Relaxed structures from a DFT study of La on Mo's site in free-standing monolayer 2H-MoTe2

They can include metastable forms and reference structures, such as a clean host or a free molecule. Learned potentials proposed many of the starting structures, and made any amorphous part.

A slab (LaMo35Te72, charge -1, net moment 2 μB), relaxed in r2SCAN+rVV10:
108
Lattice="21.2375 0 0 -10.6187 18.3922 0 0 0 20" pbc="T T F"
Te -0.007 2.349 8.072
Te -8.545 17.195 8.068
Te 8.584 17.224 8.073
Te 7.074 2.039 8.208
Te 10.617 2.046 8.211
Te 14.149 2.045 8.214
Te 17.703 2.04 8.227
Te 5.305 5.104 8.21
Te 8.846 5.107 8.212
Te 12.383 5.112 8.206
Te 15.922 5.116 8.214
Te -1.798 5.198 8.207
Te 1.79 5.229 8.165
Te -3.543 8.202 8.191
Te -0.004 8.215 8.205
Te 3.545 8.201 8.203
Te 7.082 8.172 8.206
Te 10.618 8.177 8.212
Te 14.155 8.175 8.211
Te -5.283 11.214 8.201
Te -1.756 11.24 8.2
Te 1.764 11.243 8.197
Te 5.289 11.222 8.203
Te 8.851 11.245 8.21
Te 12.39 11.245 8.208
Te -6.97 14.213 8.167
Te 6.986 14.226 8.167
Te -3.489 14.276 8.203
Te 0.006 14.293 8.2
Te 3.503 14.288 8.205
Te -5.175 17.32 8.167
Te -1.734 17.36 8.2
Te 1.745 17.36 8.191
Te 5.22 17.35 8.207
Te 3.481 2.01 8.273
Te 10.619 14.37 8.274
Mo 5.307 3.061 10.001
Mo 8.842 3.059 10.002
Mo 12.379 3.074 10.003
Mo 15.923 3.068 10.002
Mo -1.817 3.182 10.001
Mo 1.75 3.274 10
Mo 7.073 6.132 10.002
Mo 10.617 6.131 10.003
Mo 14.146 6.134 10.003
Mo -3.563 6.198 10.002
Mo 0.016 6.188 10.002
Mo 3.547 6.171 10.001
Mo -5.3 9.193 10.003
Mo -1.779 9.215 10.003
Mo 1.77 9.221 10.002
Mo 5.312 9.194 10.002
Mo 8.844 9.199 10.002
Mo 12.39 9.204 10.003
Mo -7.039 12.223 10.002
Mo -3.516 12.243 10.003
Mo 3.519 12.249 10.002
Mo 7.048 12.233 10.002
Mo 0.006 12.258 10.003
Mo 10.622 12.264 10.002
Mo -8.65 15.213 10.001
Mo 8.661 15.241 10.001
Mo -5.246 15.289 10.002
Mo -1.742 15.316 10.002
Mo 1.749 15.325 10.003
Mo 5.267 15.284 10.002
Mo -6.881 18.276 10
La -10.595 18.383 9.999
Mo -3.486 18.376 10.002
Mo 0.008 18.385 10.002
Mo 3.47 18.378 10.002
Mo 6.956 18.375 10.001
Te 3.481 2.009 11.728
Te 10.619 14.371 11.728
Te 7.073 2.039 11.795
Te 10.616 2.045 11.794
Te 14.149 2.045 11.791
Te 17.704 2.04 11.776
Te 5.304 5.103 11.793
Te 8.845 5.107 11.792
Te 12.383 5.112 11.799
Te 15.922 5.116 11.791
Te -1.797 5.197 11.797
Te 1.791 5.228 11.837
Te -3.543 8.201 11.814
Te -0.003 8.214 11.799
Te 3.545 8.2 11.801
Te 7.082 8.172 11.798
Te 10.618 8.177 11.793
Te 14.155 8.175 11.795
Te -5.283 11.215 11.804
Te -1.757 11.24 11.805
Te 1.764 11.243 11.808
Te 5.289 11.222 11.801
Te 8.851 11.245 11.794
Te 12.39 11.245 11.796
Te -6.97 14.215 11.836
Te 6.987 14.227 11.836
Te -3.49 14.276 11.801
Te 0.006 14.293 11.805
Te 3.504 14.288 11.8
Te -5.176 17.321 11.836
Te -1.735 17.36 11.804
Te 1.745 17.36 11.814
Te 5.221 17.35 11.797
Te -0.007 2.348 11.928
Te -8.546 17.196 11.932
Te 8.586 17.225 11.927

A slab (LaMo35Te72, charge -1, net moment 4 μB), relaxed in r2SCAN+rVV10:
108
Lattice="21.2375 0 0 -10.6187 18.3922 0 0 0 20" pbc="T T F"
Te 0 2.383 8.081
Te -8.553 17.195 8.082
Te 8.563 17.201 8.083
Te 7.075 2.037 8.207
Te 10.619 2.046 8.202
Te 14.164 2.037 8.205
Te 5.305 5.103 8.207
Te 8.847 5.104 8.208
Te 12.392 5.104 8.209
Te 15.935 5.104 8.206
Te -1.79 5.255 8.154
Te 1.793 5.254 8.155
Te -3.546 8.204 8.198
Te 0.002 8.232 8.201
Te 3.55 8.204 8.198
Te 7.085 8.168 8.203
Te 10.62 8.174 8.209
Te 14.155 8.169 8.202
Te -5.284 11.213 8.198
Te -1.757 11.243 8.192
Te 1.762 11.243 8.193
Te 5.289 11.214 8.198
Te 8.849 11.242 8.206
Te 12.391 11.242 8.206
Te -6.96 14.209 8.153
Te 6.966 14.211 8.155
Te -3.486 14.272 8.201
Te 0.002 14.291 8.193
Te 3.491 14.273 8.201
Te -5.169 17.312 8.155
Te 5.175 17.314 8.155
Te -1.736 17.359 8.197
Te 1.741 17.36 8.198
Te 3.476 2.003 8.287
Te 17.762 2.005 8.287
Te 10.621 14.373 8.288
La 0.006 0 10.001
Mo 10.62 0.001 9.998
Mo 5.314 3.064 9.999
Mo 8.849 3.057 9.999
Mo 12.39 3.056 9.998
Mo 15.922 3.066 9.998
Mo -1.755 3.318 9.999
Mo 1.756 3.316 10
Mo 7.075 6.129 9.999
Mo 10.619 6.127 9.998
Mo 14.165 6.131 9.998
Mo -3.547 6.18 9.999
Mo 0.001 6.209 9.999
Mo 3.551 6.181 9.999
Mo -1.773 9.226 9.999
Mo 1.777 9.225 9.999
Mo 5.314 9.192 9.999
Mo 8.845 9.197 9.999
Mo 12.396 9.196 9.998
Mo 15.926 9.191 9.998
Mo -7.037 12.225 9.999
Mo -3.512 12.238 9.999
Mo 3.518 12.239 9.999
Mo 7.042 12.225 9.999
Mo 10.62 12.25 9.999
Mo 0.002 12.259 9.999
Mo -8.619 15.208 9.999
Mo 8.626 15.212 10
Mo -5.239 15.283 9.999
Mo -1.738 15.314 9.999
Mo 1.743 15.314 9.999
Mo 5.244 15.285 9.999
Mo -6.866 18.249 10
Mo 6.872 18.25 9.999
Mo -3.487 18.371 9.999
Mo 3.493 18.372 9.999
Te 3.476 2.003 11.712
Te 17.761 2.006 11.711
Te 10.621 14.372 11.711
Te 7.075 2.037 11.791
Te 10.62 2.046 11.794
Te 14.164 2.037 11.791
Te 5.305 5.103 11.791
Te 8.848 5.104 11.789
Te 12.392 5.104 11.788
Te 15.935 5.105 11.791
Te -1.791 5.255 11.844
Te 1.793 5.255 11.843
Te -3.547 8.204 11.799
Te 0.002 8.232 11.797
Te 3.55 8.204 11.8
Te 7.085 8.168 11.795
Te 10.62 8.174 11.788
Te 14.155 8.169 11.795
Te -5.284 11.213 11.799
Te -1.757 11.243 11.805
Te 1.762 11.243 11.805
Te 5.289 11.214 11.8
Te 8.849 11.242 11.792
Te 12.392 11.242 11.791
Te -6.96 14.209 11.845
Te 6.966 14.211 11.843
Te -3.486 14.272 11.797
Te 0.002 14.291 11.804
Te 3.491 14.273 11.797
Te -5.169 17.312 11.843
Te 5.175 17.314 11.843
Te -1.735 17.359 11.8
Te 1.74 17.36 11.799
Te -0.001 2.384 11.919
Te -8.552 17.194 11.918
Te 8.562 17.2 11.917

A slab (LaMo35Te72, charge -1), relaxed in r2SCAN+rVV10:
108
Lattice="21.2375 0 0 -10.6187 18.3922 0 0 0 20" pbc="T T F"
Te 0 2.293 8.081
Te -6.965 14.23 8.146
Te -8.526 17.198 8.054
Te 8.556 17.213 8.052
Te 7.08 2.044 8.222
Te 14.152 2.048 8.221
Te 17.707 2.031 8.233
Te 10.619 2.051 8.216
Te 5.31 5.112 8.218
Te 8.849 5.115 8.223
Te 12.384 5.117 8.217
Te 15.923 5.119 8.217
Te -1.793 5.184 8.213
Te 1.79 5.195 8.197
Te -3.543 8.201 8.205
Te -0.002 8.209 8.21
Te 3.54 8.198 8.212
Te 7.082 8.181 8.218
Te 10.618 8.19 8.226
Te 14.154 8.181 8.219
Te -5.29 11.226 8.221
Te -1.759 11.239 8.21
Te 1.758 11.239 8.208
Te 5.287 11.227 8.218
Te 8.852 11.265 8.223
Te 12.389 11.266 8.22
Te 6.976 14.232 8.156
Te -3.491 14.283 8.219
Te 0.002 14.293 8.211
Te 3.494 14.285 8.214
Te -5.184 17.325 8.18
Te 5.207 17.341 8.204
Te -1.736 17.365 8.209
Te 1.74 17.363 8.202
Te 3.512 2.012 8.258
Te 10.625 14.413 8.289
Mo 10.623 0.003 10.012
Mo 5.308 3.069 10.01
Mo 8.852 3.064 10.013
Mo 12.381 3.074 10.011
Mo 15.928 3.073 10.006
Mo -1.796 3.162 10.002
Mo 1.77 3.197 10.004
Mo 7.078 6.138 10.013
Mo 10.619 6.14 10.013
Mo 14.15 6.138 10.012
Mo -3.561 6.187 10.009
Mo 0.007 6.186 10.008
Mo 3.553 6.172 10.011
Mo -5.306 9.194 10.013
Mo -1.773 9.213 10.013
Mo 1.767 9.216 10.012
Mo 5.307 9.196 10.013
Mo 8.842 9.216 10.013
Mo 12.395 9.22 10.013
Mo -3.513 12.246 10.014
Mo 3.51 12.249 10.012
Mo -7.049 12.266 10.012
Mo 0.001 12.257 10.014
Mo 7.047 12.26 10.01
Mo 10.624 12.293 10.009
Mo -8.612 15.203 10.006
Mo 8.635 15.231 10.003
Mo -5.266 15.29 10.011
Mo -1.741 15.325 10.014
Mo 1.745 15.326 10.012
Mo 5.266 15.28 10.007
Mo -6.878 18.313 10.006
La 10.636 18.298 9.992
Mo -3.487 18.374 10.012
Mo 3.473 18.379 10.008
Mo 6.932 18.363 10.002
Te 10.624 14.417 11.723
Te 3.507 2.011 11.754
Te 7.077 2.044 11.801
Te 14.156 2.047 11.796
Te 17.711 2.029 11.774
Te 10.62 2.051 11.808
Te 5.307 5.11 11.804
Te 8.849 5.114 11.803
Te 12.386 5.116 11.807
Te 15.925 5.116 11.801
Te -1.792 5.178 11.8
Te 1.788 5.189 11.818
Te -3.542 8.197 11.818
Te -0.002 8.204 11.812
Te 3.54 8.195 11.812
Te 7.082 8.181 11.807
Te 10.618 8.191 11.8
Te 14.154 8.18 11.806
Te -5.292 11.226 11.806
Te -1.758 11.238 11.818
Te 1.759 11.239 11.818
Te 5.289 11.229 11.805
Te 8.852 11.268 11.799
Te 12.387 11.268 11.803
Te -3.493 14.284 11.807
Te 0.003 14.294 11.815
Te 3.498 14.288 11.807
Te -5.19 17.327 11.839
Te 5.213 17.343 11.808
Te -1.737 17.366 11.816
Te 1.743 17.364 11.82
Te -0.001 2.284 11.919
Te -6.969 14.234 11.873
Te 6.979 14.237 11.858
Te -8.536 17.204 11.948
Te 8.563 17.218 11.947

A slab (LaMo35Te72, charge -1, net moment 2 μB), relaxed in HSE06:
108
Lattice="21.0747 0 0 -10.5374 18.2512 0 0 0 20" pbc="T T F"
Te -0.002 2.356 8.077
Te -8.484 17.063 8.076
Te 8.515 17.078 8.076
Te 7.023 2.022 8.213
Te 10.537 2.029 8.215
Te 14.046 2.025 8.219
Te 5.265 5.068 8.215
Te 8.78 5.066 8.218
Te 12.292 5.069 8.212
Te 15.805 5.077 8.218
Te -1.78 5.186 8.199
Te 1.78 5.202 8.165
Te -3.519 8.146 8.197
Te 3.518 8.143 8.209
Te 7.028 8.108 8.211
Te 10.538 8.11 8.216
Te 14.047 8.111 8.216
Te -0.002 8.162 8.209
Te -5.245 11.131 8.203
Te 5.246 11.133 8.205
Te -1.747 11.159 8.205
Te 1.748 11.16 8.2
Te 8.78 11.152 8.216
Te 12.295 11.154 8.212
Te -6.922 14.106 8.174
Te 6.928 14.111 8.173
Te -3.468 14.168 8.208
Te 0.002 14.185 8.203
Te 3.472 14.174 8.211
Te -5.138 17.188 8.168
Te -1.723 17.226 8.206
Te 1.729 17.226 8.198
Te 5.167 17.202 8.196
Te 3.456 1.998 8.286
Te 17.582 2.02 8.254
Te 10.534 14.248 8.279
La 0.017 0.005 10
Mo 5.275 3.042 10
Mo 8.777 3.033 10
Mo 12.287 3.045 10
Mo 15.798 3.048 10
Mo -1.78 3.21 10
Mo 1.742 3.272 10
Mo 3.521 6.13 10
Mo 7.02 6.086 10
Mo 10.538 6.082 10
Mo 14.043 6.086 10
Mo -3.532 6.157 10
Mo 0.018 6.155 10
Mo -5.262 9.128 10
Mo 5.273 9.125 10
Mo 8.777 9.122 10
Mo 12.294 9.13 10
Mo -1.765 9.15 10
Mo 1.756 9.157 10
Mo -6.986 12.127 10
Mo 6.988 12.132 10
Mo -3.494 12.152 10
Mo 0.003 12.168 10
Mo 3.49 12.151 10
Mo 10.54 12.161 10
Mo -8.592 15.091 10
Mo 8.593 15.113 10
Mo -5.207 15.174 10
Mo -1.732 15.198 10
Mo 1.732 15.205 10
Mo 5.221 15.164 10
Mo -6.824 18.13 10
Mo -3.461 18.234 10
Mo 0.005 18.245 10
Mo 3.449 18.23 10
Mo 6.876 18.193 10
Te 3.456 1.998 11.714
Te 17.582 2.02 11.746
Te 10.534 14.248 11.721
Te 7.023 2.022 11.787
Te 10.537 2.029 11.785
Te 14.046 2.025 11.781
Te 5.265 5.068 11.785
Te 8.78 5.066 11.782
Te 12.292 5.069 11.788
Te 15.805 5.077 11.782
Te -1.78 5.186 11.801
Te 1.78 5.202 11.835
Te -3.519 8.146 11.803
Te 3.518 8.143 11.791
Te 7.028 8.108 11.789
Te 10.538 8.11 11.784
Te 14.047 8.111 11.784
Te -0.002 8.162 11.791
Te -5.245 11.131 11.796
Te 5.246 11.133 11.794
Te -1.747 11.159 11.794
Te 1.748 11.16 11.799
Te 8.78 11.152 11.784
Te 12.295 11.154 11.787
Te -6.922 14.106 11.826
Te 6.928 14.111 11.826
Te -3.468 14.168 11.792
Te 0.002 14.185 11.796
Te 3.472 14.174 11.789
Te -5.138 17.188 11.831
Te -1.723 17.226 11.794
Te 1.729 17.226 11.802
Te 5.167 17.202 11.804
Te -0.002 2.355 11.923
Te -8.484 17.063 11.924
Te 8.515 17.078 11.923

A slab (LaMo35Te72, charge -1, net moment 4 μB), relaxed in HSE06:
108
Lattice="21.0747 0 0 -10.5374 18.2512 0 0 0 20" pbc="T T F"
Te 0 2.372 8.09
Te -8.483 17.064 8.089
Te 8.485 17.065 8.09
Te 7.023 2.024 8.212
Te 10.537 2.033 8.207
Te 14.052 2.024 8.211
Te 5.264 5.07 8.211
Te 8.779 5.068 8.213
Te 12.295 5.068 8.214
Te 15.811 5.07 8.211
Te -1.779 5.221 8.157
Te 1.779 5.221 8.157
Te -3.521 8.145 8.201
Te 3.521 8.145 8.2
Te 7.029 8.109 8.207
Te 10.537 8.114 8.214
Te 14.046 8.109 8.207
Te 0 8.173 8.203
Te -5.244 11.129 8.201
Te 5.244 11.129 8.201
Te -1.745 11.16 8.195
Te 1.746 11.16 8.195
Te 8.779 11.157 8.211
Te 12.296 11.157 8.211
Te -6.905 14.1 8.157
Te 6.906 14.101 8.157
Te -3.459 14.165 8.204
Te 0 14.183 8.196
Te 3.46 14.165 8.203
Te -5.127 17.181 8.158
Te -1.722 17.228 8.201
Te 1.723 17.228 8.201
Te 5.128 17.181 8.157
Te 3.453 1.993 8.296
Te 17.621 1.994 8.297
Te 10.538 14.263 8.297
La 0.001 -0.001 10.005
Mo 10.537 0.003 9.996
Mo 5.28 3.048 9.997
Mo 8.782 3.036 9.996
Mo 12.293 3.036 9.996
Mo 15.794 3.048 9.997
Mo -1.745 3.304 9.998
Mo 1.744 3.304 9.998
Mo -3.522 6.14 9.996
Mo 3.522 6.14 9.996
Mo 7.021 6.087 9.996
Mo 10.537 6.083 9.996
Mo 14.054 6.088 9.996
Mo 0 6.169 9.996
Mo 5.271 9.124 9.995
Mo 8.775 9.128 9.996
Mo 12.3 9.127 9.996
Mo 15.803 9.124 9.995
Mo -1.761 9.158 9.995
Mo 1.761 9.158 9.995
Mo -6.981 12.132 9.996
Mo -3.486 12.147 9.995
Mo 3.487 12.147 9.995
Mo 6.982 12.132 9.996
Mo 0 12.167 9.995
Mo 10.537 12.153 9.997
Mo -8.547 15.089 9.998
Mo 8.548 15.089 9.998
Mo -5.196 15.166 9.996
Mo -1.726 15.198 9.995
Mo 1.726 15.197 9.995
Mo 5.195 15.167 9.996
Mo -6.804 18.109 9.998
Mo 6.805 18.109 9.998
Mo -3.459 18.231 9.996
Mo 3.46 18.232 9.996
Te 3.454 1.994 11.699
Te 17.62 1.994 11.699
Te 10.537 14.262 11.699
Te 7.023 2.024 11.781
Te 10.537 2.032 11.785
Te 14.051 2.023 11.782
Te 5.264 5.071 11.781
Te 8.779 5.069 11.779
Te 12.295 5.069 11.778
Te 15.81 5.071 11.781
Te -1.779 5.223 11.836
Te 1.779 5.223 11.836
Te -3.521 8.146 11.79
Te 3.521 8.146 11.79
Te 7.029 8.109 11.784
Te 10.537 8.113 11.778
Te 14.046 8.109 11.785
Te 0 8.174 11.787
Te -5.243 11.129 11.79
Te 5.243 11.129 11.79
Te -1.745 11.16 11.795
Te 1.745 11.16 11.794
Te 8.778 11.156 11.782
Te 12.297 11.156 11.782
Te -6.904 14.099 11.837
Te 6.904 14.099 11.837
Te -3.458 14.164 11.787
Te 0 14.182 11.794
Te 3.459 14.164 11.788
Te -5.125 17.18 11.836
Te -1.722 17.227 11.791
Te 1.723 17.227 11.79
Te 5.125 17.18 11.837
Te 0 2.378 11.909
Te -8.478 17.062 11.911
Te 8.48 17.062 11.91

A slab (LaMo35Te72, charge -1), relaxed in HSE06:
108
Lattice="21.0747 0 0 -10.5374 18.2512 0 0 0 20" pbc="T T F"
Te 0.001 2.379 8.058
Te -8.507 17.081 8.083
Te 8.507 17.079 8.081
Te 7.023 2.025 8.216
Te 10.538 2.031 8.211
Te 14.053 2.025 8.216
Te 5.265 5.07 8.213
Te 8.781 5.069 8.218
Te 12.297 5.069 8.217
Te 15.812 5.069 8.213
Te -1.778 5.207 8.164
Te 1.78 5.206 8.164
Te -3.519 8.142 8.205
Te 3.521 8.142 8.205
Te 7.028 8.109 8.214
Te 10.539 8.11 8.213
Te 14.049 8.109 8.215
Te 0.001 8.162 8.211
Te -5.243 11.132 8.199
Te 5.245 11.132 8.199
Te 8.777 11.15 8.218
Te -1.747 11.159 8.204
Te 1.748 11.159 8.203
Te 12.299 11.15 8.218
Te -6.94 14.12 8.196
Te 6.941 14.119 8.195
Te -3.472 14.169 8.209
Te 0.001 14.183 8.202
Te 3.473 14.168 8.21
Te -5.146 17.192 8.167
Te -1.728 17.226 8.208
Te 1.728 17.226 8.207
Te 5.147 17.191 8.167
Te 3.461 1.996 8.285
Te 17.617 1.994 8.286
Te 10.538 14.219 8.257
La -0.001 0.043 9.999
Mo 10.538 0.003 10
Mo 5.274 3.048 10
Mo 8.783 3.036 10
Mo 12.293 3.036 10
Mo 15.803 3.047 10
Mo -1.756 3.283 10
Mo 1.759 3.282 10
Mo -3.521 6.133 10
Mo 0.001 6.146 10
Mo 3.523 6.133 10
Mo 7.019 6.084 10
Mo 10.539 6.083 10
Mo 14.059 6.083 10
Mo -5.265 9.128 10
Mo 5.267 9.128 10
Mo 8.781 9.118 10
Mo 12.295 9.119 10
Mo -1.761 9.15 10
Mo 1.762 9.151 10
Mo -6.974 12.119 10
Mo -3.494 12.148 10
Mo 3.495 12.146 10
Mo 6.975 12.118 10
Mo 0.001 12.167 10
Mo 10.539 12.156 10
Mo -8.646 15.109 10
Mo 8.646 15.109 10
Mo -5.201 15.188 10
Mo -1.731 15.194 10
Mo 1.731 15.195 10
Mo 5.203 15.188 10
Mo -6.836 18.129 10
Mo 6.838 18.126 10
Mo -3.468 18.235 10
Mo 3.468 18.233 10
Te 3.461 1.996 11.715
Te 17.617 1.994 11.714
Te 10.538 14.219 11.743
Te 7.024 2.025 11.785
Te 10.538 2.031 11.789
Te 14.053 2.024 11.784
Te 5.266 5.07 11.787
Te 8.781 5.069 11.783
Te 12.297 5.069 11.783
Te 15.812 5.069 11.787
Te -1.778 5.206 11.836
Te 1.78 5.206 11.836
Te -3.519 8.142 11.796
Te 3.521 8.142 11.795
Te 7.028 8.109 11.786
Te 10.539 8.11 11.787
Te 14.049 8.11 11.786
Te 0.001 8.162 11.789
Te -5.243 11.133 11.801
Te 5.245 11.132 11.801
Te 8.777 11.15 11.781
Te -1.747 11.159 11.796
Te 1.748 11.159 11.797
Te 12.299 11.15 11.782
Te -6.94 14.12 11.804
Te 6.941 14.119 11.805
Te -3.472 14.169 11.791
Te 0.001 14.183 11.798
Te 3.473 14.168 11.79
Te -5.146 17.192 11.833
Te -1.728 17.226 11.792
Te 1.728 17.226 11.793
Te 5.147 17.191 11.833
Te 0.001 2.378 11.942
Te -8.508 17.082 11.917
Te 8.508 17.08 11.918

A slab (LaMo35Te72, charge -2, net moment 1 μB), relaxed in r2SCAN+rVV10:
108
Lattice="21.2375 0 0 -10.6187 18.3922 0 0 0 20" pbc="T T F"
Te -8.609 17.231 8.05
Te 0.012 2.357 8.059
Te 8.582 17.201 8.059
Te 3.514 2.026 8.247
Te 7.081 2.038 8.21
Te 10.623 2.041 8.206
Te 14.174 2.033 8.206
Te 5.309 5.11 8.209
Te 8.852 5.106 8.206
Te 12.398 5.102 8.211
Te 15.943 5.099 8.206
Te -1.783 5.235 8.158
Te 1.795 5.212 8.193
Te -3.541 8.202 8.201
Te 0.006 8.222 8.2
Te 3.545 8.205 8.19
Te 7.08 8.172 8.21
Te 10.622 8.172 8.207
Te 14.162 8.17 8.205
Te -5.287 11.226 8.193
Te -1.762 11.246 8.194
Te 1.76 11.244 8.197
Te 5.285 11.218 8.191
Te 8.846 11.238 8.209
Te 12.393 11.239 8.211
Te -7.013 14.245 8.19
Te 7.001 14.228 8.193
Te -3.508 14.285 8.201
Te -0.003 14.293 8.195
Te 3.5 14.274 8.2
Te 10.62 14.335 8.249
Te -5.225 17.342 8.191
Te 5.193 17.316 8.158
Te -1.747 17.356 8.192
Te 1.744 17.355 8.201
Te 17.776 1.997 8.286
La 21.227 0.003 10.001
Mo 5.314 3.067 9.998
Mo 8.857 3.063 9.998
Mo 12.399 3.051 9.997
Mo 15.937 3.059 9.998
Mo 1.795 3.219 9.999
Mo -1.736 3.291 9.999
Mo 7.083 6.129 9.998
Mo 10.623 6.127 9.997
Mo 14.174 6.127 9.997
Mo -3.541 6.172 9.998
Mo -0.01 6.2 9.999
Mo 3.559 6.198 9.999
Mo -5.305 9.201 9.998
Mo -1.766 9.224 9.998
Mo 1.778 9.219 9.998
Mo 5.3 9.2 9.999
Mo 8.85 9.192 9.998
Mo 12.394 9.188 9.998
Mo -7.035 12.221 9.998
Mo -3.52 12.246 9.998
Mo 3.522 12.24 9.999
Mo 7.03 12.209 9.999
Mo -0.002 12.261 9.998
Mo 10.618 12.254 9.999
Mo -8.733 15.247 10
Mo 8.725 15.226 10
Mo -5.259 15.296 9.998
Mo -1.748 15.316 9.998
Mo 1.747 15.307 9.998
Mo 5.243 15.298 9.999
Mo 6.899 18.247 9.999
Mo -6.954 18.332 9.999
Mo -3.482 18.372 9.998
Mo -0.004 18.384 9.997
Mo 3.502 18.37 9.998
Te 17.775 1.998 11.712
Te 10.62 14.334 11.75
Te 3.514 2.026 11.751
Te 7.082 2.038 11.786
Te 10.623 2.041 11.789
Te 14.173 2.034 11.79
Te 5.309 5.11 11.788
Te 8.852 5.106 11.789
Te 12.398 5.102 11.784
Te 15.943 5.099 11.79
Te -1.784 5.236 11.839
Te 1.795 5.213 11.805
Te -3.541 8.203 11.794
Te 0.005 8.222 11.797
Te 3.545 8.205 11.807
Te 7.081 8.172 11.787
Te 10.622 8.171 11.789
Te 14.162 8.17 11.79
Te -5.287 11.225 11.803
Te -1.762 11.246 11.802
Te 1.76 11.244 11.8
Te 5.284 11.218 11.806
Te 8.846 11.237 11.789
Te 12.394 11.238 11.786
Te -7.012 14.244 11.807
Te 7 14.228 11.806
Te -3.507 14.285 11.796
Te -0.003 14.293 11.801
Te 3.5 14.274 11.797
Te -5.224 17.342 11.806
Te 5.192 17.317 11.839
Te -1.747 17.356 11.803
Te 1.744 17.356 11.794
Te 0.011 2.359 11.94
Te 8.58 17.201 11.941
Te -8.607 17.23 11.95

A slab (LaMo35Te72, charge -2, net moment 3 μB), relaxed in r2SCAN+rVV10:
108
Lattice="21.2375 0 0 -10.6187 18.3922 0 0 0 20" pbc="T T F"
Te -0.002 2.39 8.07
Te -8.588 17.205 8.065
Te 8.587 17.207 8.066
Te -5.188 17.315 8.149
Te 7.064 2.036 8.208
Te 10.617 2.045 8.204
Te 14.17 2.036 8.207
Te 5.294 5.104 8.206
Te 8.841 5.104 8.211
Te 12.393 5.104 8.211
Te 15.94 5.105 8.206
Te -1.788 5.268 8.153
Te 1.786 5.268 8.153
Te -3.548 8.214 8.2
Te -0.001 8.247 8.197
Te 3.545 8.214 8.2
Te 7.078 8.172 8.207
Te 10.617 8.171 8.206
Te 14.156 8.172 8.206
Te -5.287 11.224 8.189
Te 5.284 11.224 8.19
Te 8.844 11.239 8.212
Te 12.391 11.24 8.212
Te -1.762 11.254 8.194
Te 1.759 11.254 8.194
Te -7.001 14.234 8.193
Te 6.998 14.233 8.194
Te -3.5 14.277 8.2
Te -0.001 14.298 8.192
Te 3.497 14.277 8.2
Te 5.185 17.314 8.15
Te -1.746 17.36 8.201
Te 1.743 17.36 8.201
Te 3.456 2.003 8.297
Te 17.777 2.003 8.297
Te 10.617 14.339 8.252
La 0.001 0.01 10.001
Mo 10.617 0 9.998
Mo 5.306 3.068 9.999
Mo 8.843 3.055 9.998
Mo 12.391 3.054 9.998
Mo 15.927 3.069 9.998
Mo -1.743 3.337 9.999
Mo 1.739 3.337 10
Mo 7.065 6.129 9.998
Mo 10.617 6.128 9.998
Mo 14.17 6.13 9.998
Mo -3.548 6.19 9.998
Mo -0.001 6.232 9.999
Mo 3.545 6.189 9.999
Mo -5.31 9.207 9.998
Mo -1.773 9.236 9.998
Mo 1.77 9.235 9.999
Mo 5.307 9.207 9.999
Mo 8.847 9.188 9.998
Mo 12.387 9.188 9.998
Mo -7.027 12.215 9.999
Mo -3.522 12.242 9.998
Mo 3.52 12.242 9.999
Mo 7.025 12.213 9.999
Mo -0.002 12.269 9.998
Mo 10.617 12.257 9.999
Mo -8.723 15.231 10
Mo 8.72 15.234 10
Mo -5.242 15.298 9.999
Mo -1.746 15.312 9.998
Mo 1.744 15.311 9.998
Mo 5.237 15.297 9.999
Mo -6.878 18.24 9.999
Mo 6.877 18.238 9.999
Mo -3.502 18.372 9.998
Mo 3.499 18.372 9.998
Te 3.456 2.003 11.702
Te 17.776 2.004 11.701
Te 10.617 14.338 11.747
Te 7.064 2.037 11.789
Te 10.617 2.045 11.791
Te 14.169 2.037 11.789
Te 5.295 5.104 11.791
Te 8.841 5.104 11.785
Te 12.393 5.104 11.784
Te 15.939 5.105 11.79
Te -1.789 5.269 11.844
Te 1.786 5.269 11.845
Te -3.549 8.214 11.797
Te -0.002 8.247 11.8
Te 3.546 8.214 11.797
Te 7.078 8.171 11.79
Te 10.617 8.17 11.79
Te 14.156 8.172 11.79
Te -5.286 11.223 11.808
Te 5.284 11.223 11.808
Te 8.844 11.238 11.786
Te 12.391 11.239 11.785
Te -1.762 11.254 11.803
Te 1.759 11.254 11.803
Te -7 14.233 11.806
Te 6.998 14.233 11.805
Te -3.5 14.277 11.797
Te -0.002 14.298 11.804
Te 3.496 14.277 11.798
Te -5.187 17.315 11.848
Te 5.184 17.315 11.848
Te -1.745 17.36 11.796
Te 1.742 17.36 11.795
Te -0.002 2.391 11.929
Te -8.587 17.205 11.935
Te 8.586 17.207 11.934
